{"formula": "a-HfO2 (6.7 OH/nm²)", "case": "reaction O-H* + Hf(NMe2)4 → O-Hf(NMe2)3* + HNMe2 (Hf(NMe2)4 = tetrakis(dimethylamido)hafnium) at a full inhibitor layer of pivalic acid (bound by tBuCOOH + OH* → C5H9O2* + H2O; 3.3 per nm²), less one molecule per cell,, at a gas pressure of 10 Pa, in a 1.19 nm² simulation cell", "xc": "transition-state theory on r²SCAN+rVV10", "remark": "not checked against measurements; one patch of a glass that a learned potential made; with estimated vibrations", "common logarithm of the net per-site reaction rate in s⁻¹ at 150 °C, competition from other reactions ignored": -7.3, "common logarithm of the net per-site reaction rate in s⁻¹ at 250 °C, competition from other reactions ignored": -7.3, "common logarithm of the net per-site reaction rate in s⁻¹ at 350 °C, competition from other reactions ignored": -7.3}
{"formula": "beta-N4Si3", "sg": "P6_3/m", "case": "nitrogen-site sulfur (S_N), N site with Si coordination number 3 and average bond distance 1.74 Å, supercell moment 0 μB for charge -1, 1 μB for charge -2, metastable atomic arrangement for charge -1", "xc": "HISS", "remark": "it has rearranged away from the named sites; one charge is never the lowest (negative U); such values missed their lab check", "vertical transition energy for radiative electron capture, initial charge state -1 [eV]": 0.28, "vertical photoionisation energy for electron release from charge state -2 [eV]": 2.88, "photon energy of vertical emission on hole capture at charge -2, if radiative [eV]": 3.75, "vertical optical ionization energy, hole to the valence band, initial charge state -1 [eV]": 6.35}
{"formula": "Al(CH3CH(CH2)CH3)3 adsorbed on Al-terminated θ-CuAl2(001) precovered with 1.6 CH3CH(CH2)CH3 per nm²", "case": "1.83 nm² cell", "xc": "rev-vdW-DF2", "remark": "the layer rearranges into a lower form than its reference; an adsorbed state may be short-lived; it may split as it lands", "d_min(Al_ads-Al_surf) [Å]": 2.71, "closest C(ads)–Al(surf) contact [Å]": 2.21, "longest Al–C bond in the adsorbed species [Å]": 2.28, "length of the longest C-C bond within the adsorbed species [Å]": 1.55}
{"formula": "CH3NH_ad → CH2NH_ad + H_ad on IrSi (011) (Si-terminated, axes b < a < c)", "xc": "rev-vdW-DF2", "d(C–H) at the transition state for the bond being cleaved [Å]": 1.73, "rigid-slab imaginary frequency at the first-order saddle point, given as a positive number [cm^-1]": 545, "q_Bader(ads) at the TS [e]": -0.76, "E_ZPE(TS) − E_ZPE(IS) [eV]": -0.12}